Q: What does r2SCAN+rVV10 give for Cs2UO2Br4 in P21/c?
A: The bulk modulus is 15 GPa.

Q: What does DFT (r2SCAN) give for SmCr2B6 in Immm, no. 71?
A: The bulk modulus is 205 GPa.